Calculated properties

Formula & Functional & p-type limit of E$_F$ − E$_V$ [eV] & n-type Fermi-level limit below the conduction band edge [eV] \\
\hline
alpha-GeS & r²SCAN+rVV10 with HSE06 band edges & -0.30 & 0.60 \\